DFT results

According to HSE06 hybrid DFT, the (11-20) surface of Al2NP in R3m (7.0 Å film) has an EA of 3.60 eV.
At the r2SCAN meta-GGA level, a 2D sheet of HfS₈Sn₃ shows an EA of 5.77 eV.
According to PBE+D3(BJ), a neutral S vacancy (next to 2 Sb) in BiSbS3 in Cm (30-atom cell, from the pure elements) has a defect formation energy of 1.61 eV.
At the vdW-DF-cx level, zirconium at the titanium position in L12 Pd₃Ti (1 in 8) (remark: doubtful: it includes the strain energy of another functional's geometry) shows a substitution energy E_sub of -0.62 eV.
According to GGA-PBEsol, copper at the nickel position in Ga₂LiNi in Fm3̄m, no. 225 (1 in 8) has a substitution energy E_sub of 0.73 eV.
At the SevenNet-l3i5+D3(BJ) (machine-learned potential) level, the (11-20) surface of ScZnInO4 in R3m (6.9 Å film) shows a surface energy of 1.24 J m-2.
According to HSE06@PBE, the (111) antifluorite K₂Se surface (8.6 Å film) has a calculated Eg of 2.90 eV.
According to GGA-PBEsol, CuPt-ordered InGaSb2 in R3m has a cell volume per atom of 31.4 Å³ per atom.
According to optB88-vdW, the (112̄0) CuPt-ordered GaAs₀.₅Sb₀.₅ surface (6.4 Å film) has an EA of 4.63 eV.
According to r2SCAN meta-GGA, ordered Mg₀.₅Zn₀.₅SnO₃ in Pmc2₁, no. 26 (remark: doubtful: it includes the strain energy of another functional's geometry) has an E_f of -2.04 eV atom⁻¹.
According to r2SCAN meta-GGA, the (10-10) surface of Cd5MgS5Se in P31m (12.4 Å film) has a surface energy of 0.43 J m-2.
According to GGA-PBEsol, KLaO₆Ti₂ in I4̄2m, no. 121 (remark: without LO-TO splitting) has a highest optical phonon frequency at Γ of 801 1/cm.
According to GGA-PBEsol, Ag substituting for Au (site 2 of 2) in Au3Cu3Sn2 in Amm2 (8.33% Ag) has a unit-cell parameter a of 4.361 angstrom, a cell length b of 5.990 angstrom, a unit-cell parameter c of 10.11 angstrom, an average bond length at the dopant site (12 nearest neighbors) of 2.886 angstrom and an atomic volume change ΔΩ/Ω0 of -0.219 %.
According to GGA-PBE, the (112̄0) AlGa₂Sb₃ surface in P3m1, no. 156 (6.6 Å film) has an ionization potential of 4.69 eV.
According to revPBE, the (0001) MoPb₂ surface in P6₄22, no. 181 (7.6 Å film) (remark: doubtful: it includes the strain energy of another functional's geometry) has a surface energy of -0.01 J m-2.
According to GGA-PBEsol, HfSb₄SrZn₄ in P2/m, no. 10 has a unit-cell parameter a of 6.766 angstrom, a cell length b of 4.774 angstrom, a unit-cell parameter c of 7.153 angstrom, a ρ of 7.296 g/cc, an average nearest-neighbor distance of 2.765 angstrom and a β (conventional cell) of 91.93 °.
According to MS2, a neutral silicon vacancy defect (next to 3 C) in CSi₃ in R3m, no. 160 (28-atom cell, Si-rich) (remark: doubtful: it includes the strain energy of another functional's geometry) has a defect formation energy of -1.87 eV.
According to rVV10, the (100) Co₂NiSi₂V surface in Pmn2₁, no. 31 (5.4 Å film) has an electronic density of states near the Fermi level (within about 0.2 eV) of 0.961 states/eV per atom.
At the GGA-PBEsol level, the (110) zinc blende CdS surface (12.4 Å film) shows an average nearest-neighbor distance of 2.484 angstrom, a height difference between the highest and lowest nuclei in the film of 10.65 angstrom and a closest atom–atom distance of 2.452 angstrom.
At the PBE0@PBE level, the (110) Ge₂N₂O surface in Cmc2₁, no. 36 (14.8 Å film) shows an ionization potential of 7.90 eV.
According to RPBE, the (111) L12-ordered Au₃Cu surface (9.2 Å film) has an electronic density of states near the Fermi level (within about 0.2 eV) of 0.236 states/eV per atom.
According to GGA-PBE, boron at the silicon position in O₂Si in I4̄, no. 82 (1 in 12) has a total spin moment ms of the cell of 1 Bohr magnetons and a maximum atom-resolved spin moment of 0.231 Bohr magnetons.
At the GGA-PBEsol level, S₂Sn in Fd3̄m, no. 227 shows a unit-cell parameter a of 10.36 angstrom, a ρ of 4.371 g/cc, an average nearest-neighbor distance of 2.573 angstrom and a mean S–neighbor distance (3 nearest neighbors) of 2.573 angstrom. Experimentally, S2Sn (P-3m1) has a density of 4.5 g/cm³ (288 to 298 K).
According to revPBE, gallium at the aluminum position in AlC₂V in R3m, no. 160 (1 in 7) (remark: doubtful: it includes the strain energy of another functional's geometry) has a substitution energy E_sub of 1.07 eV.
At the PBE0@PBE level, the (010) HfO₄Sr₂ surface in Pbam, no. 55 (15.5 Å film) shows an ionization potential of 5.90 eV.
According to PET-OMAD-S (machine-learned potential), Ge₂SiSn₃ in Imm2, no. 44 has an E_f of 0.09 eV atom⁻¹.
According to WC, the (100) Pb₃S₂Se surface in Imm2, no. 44 (6.5 Å film) (remark: doubtful: it includes the strain energy of another functional's geometry) has a surface energy of 0.65 J m-2.
At the DFT-LDA level, Mg4AlSb in R-3m (remark: doubtful: it includes the strain energy of another functional's geometry) shows an E_f of -0.09 eV atom⁻¹.
At the GGA-PBEsol level, ordered Sn₀.₂₅Ge₀.₂₅Si₀.₅O₂ in C2, no. 5 shows an E_f of -2.16 eV atom⁻¹.
According to DFT-LDA, neutral antisite germanium on the silicon sublattice (site 3 of 5) in ordered Ge₀.₃₇₅Si₀.₆₂₅ in P3m1, no. 156 (32-atom cell, Si-rich) has a defect formation energy of -0.10 eV.
At the GGA-PBE level, a (110) film of PtGa (about 10 Å thick, with Ge for the outermost Ga) shows a calculated Eg of 0.00 eV.
According to PET-OMat-S (machine-learned potential), C₂MoSi in P6₃mc, no. 186 has a K0 of 202 GPa.